DFT results

amorphous InGaZnO$_{4}$ with a low mass density of 4.75 g cm⁻³, Ga atom (neighbours O at 1.84, 1.85, 1.85 and 1.91 Å; nearest metal Ga at 3.06 Å; 4.77 Å from the defect) at an O vacancy (charge +1; the missing O was bonded to 1 In and 1 Ga; nearest metals Ga at 1.9 Å, In at 1.9 Å, In at 3.2 Å, Zn at 3.5 Å and Zn at 3.9 Å) by DFT-r2SCAN (remark: a learned potential made the glass; this form is never the stable one in HSE06) => s-projected atomic spin population (PAW sphere) 0.001 electrons, atomic p spin population (PAW sphere) 0.002 electrons, spin-up minus spin-down d occupation in the atom's PAW sphere 0.001 electrons